Q: What does MACE-MPA-0 (machine-learned potential) give for the neutral Rh vacancy in intermetallic Rh$_{2}$NiGa$_{3}$ (space group P4/mmm, No. 123) (24-atom supercell, referenced to the pure elements)?
A: The E$_{f}$ is 1.23 eV.